DFT results

pristine Cu(111), reaction C8H20NSi* → CH2* + C7H18NSi* at a full inhibitor layer of butyl(dimethylamino)dimethylsilane (bound by SiMe2(nBu)(NMe2) → SiC8H20N* + ½ H2; 1.3 per nm²), 1.48 nm² supercell / rev-vdW-DF2//r²SCAN+rVV10 (remark: r2SCAN+rVV10 missed its lab check on layers' densities and losses; other bonds change too; the products may lie far above their lowest places) / ΔE_rxn to the adsorbed products: 1.15 eV
(0001) surface of β-Si3N4 bearing 6.0 Si-H bonds and 6.0 NH groups per square nanometer, reaction N-H* + Ru(tmm)(CO)3 → N-Ru(CO)3(tmm·H)* (Ru(tmm)(CO)3 = tricarbonyl(trimethylenemethane)ruthenium), 1.50 nm² supercell / rev-vdW-DF2//r²SCAN+rVV10 (remark: not checked against measurements) / ΔE_rxn (separated reactants → adsorbed products, surface annealed): 0.35 eV
non-crystalline Al2O3 with 7.2 surface OH groups per square nanometer, reaction O-H* + MoO2Cl2 → O-MoO2Cl* + HCl at a full inhibitor layer of trimethoxy(phenyl)silane (bound by SiPh(OMe)3 + H* → SiC8H11O2* + CH4O; 1.8 per nm²), less one molecule per cell,, 1.11 nm² supercell / ωB97M-V//r²SCAN+rVV10 (remark: not checked against measurements; one patch of a glass that a learned potential made; the slab has a lower form) / reaction energy before product desorption, relative to the separated reactants: -1.12 eV / reaction energy including product desorption, relative to the separated reactants: -0.84 eV
non-crystalline HfO2 with 6.7 surface OH groups per square nanometer, reaction [C5H13O2Si]* + MoCl5 → Cl* + [C5H13O2Si]MoCl4* at a full inhibitor layer of trimethoxy(propyl)silane (bound by Si(nPr)(OMe)3 + H* → SiC5H13O2* + CH4O; 2.5 per nm²), 1.19 nm² supercell / rev-vdW-DF2//r²SCAN+rVV10 (remark: not checked against measurements; its electronic state is in doubt; one patch of a glass that a learned potential made) / reaction energy before product desorption, relative to the separated reactants: 0.68 eV
bare W(110), reaction MoCl5 → MoCl4* + Cl* at a full inhibitor layer of acetone (bound by acetone → C3H5O* + ½ H2; 4.7 per nm²), 1.48 nm² cell / optB88-vdW//r²SCAN+rVV10 (remark: not checked against measurements; a product has no bond to the surface, and might desorb; the inhibitors move aside, over an unknown barrier) / reaction energy before product desorption, relative to the separated reactants: -1.37 eV
Si(100)-(2×1), with one H on each dimer atom, reaction Mo(NtBu)2(NMe2)2 → MoC12H30N4(H)* (in which the surface's Si-H bond parts, with what it took from the surface in brackets; Mo(NtBu)2(NMe2)2 = bis(tert-butylimido)bis(dimethylamido)molybdenum), 2.36 nm² cell / ωB97M-V//r²SCAN+rVV10 (remark: not checked against measurements) / reaction energy before product desorption, relative to the separated reactants: -0.71 eV
clean (100) surface of TiN, reaction C4H3S* + H2 → thiophene + H* at a full inhibitor layer of thiophene (bound by thiophene → C4H3S* + ½ H2; 3.9 per nm²), 1.78 nm² supercell / r²SCAN+rVV10 (remark: this method missed its lab check on layers' densities and losses; other bonds change too) / reaction energy including product desorption, relative to the separated reactants: 0.75 eV / byproduct desorption energy, E_des: 0.98 eV
non-crystalline SiO2 with 4.1 surface OH groups per square nanometer, reaction [C8H17O3P]H* + Ru(EtCp)2 → [C8H17O3P]Ru(EtCp)* + EtCpH (Ru(EtCp)2 = bis(ethylcyclopentadienyl)ruthenium) at a full inhibitor layer of octylphosphonic acid (bound by OctPO3H2 + OH* → PC8H18O3* + H2O; 4.1 per nm²), less one molecule per cell,, 1.45 nm² supercell / HSE06-D3(BJ)//r²SCAN+rVV10 (remark: not checked against measurements; one patch of a glass that a learned potential made; the reference layer relaxed to a lower form; the slab has a lower form) / reaction energy before product desorption, relative to the separated reactants: 2.06 eV
disordered RuO2 layer on Ru(0001), with 3.8 OH per nm² (a model of ruthenium's native oxide), reaction C4H9S* + H2 → BuSH + H* at a full inhibitor layer of butanethiol (bound by BuSH + OH* → C4H9S* + H2O; 3.8 per nm²), 1.57 nm² cell / optB88-vdW//r²SCAN+rVV10 (remark: r2SCAN+rVV10 missed its lab check on layers' densities and losses; a structure isn't fully relaxed; its electronic state is in doubt; one patch of a glass that a learned potential made; other bonds change too) / reaction energy before product desorption, relative to the separated reactants: -0.07 eV / byproduct desorption energy, E_des: 1.91 eV
clean (110) surface of NiAl, reaction Hf(MeCp)2Me(OMe) → Hf(MeCp)2Me* + OMe* (Hf(MeCp)2Me(OMe) = methoxo(methyl)bis(methylcyclopentadienyl)hafnium), 0.92 nm² supercell / RPBE//r²SCAN+rVV10 (remark: not checked against measurements) / ΔE_rxn (separated reactants → adsorbed products, surface annealed): 1.70 eV
pristine Ru(0001), reaction [C6H6N]* + Hf(MeCp)2Me2 → Me* + [C6H6N]Hf(MeCp)2Me* (Hf(MeCp)2Me2 = dimethylbis(methylcyclopentadienyl)hafnium) at a full inhibitor layer of aniline (bound by aniline → C6H6N* + ½ H2; 1.9 per nm²), less one molecule per cell,, 1.57 nm² supercell / rev-vdW-DF2//r²SCAN+rVV10 (remark: not checked against measurements) / reaction energy before product desorption, relative to the separated reactants: -1.59 eV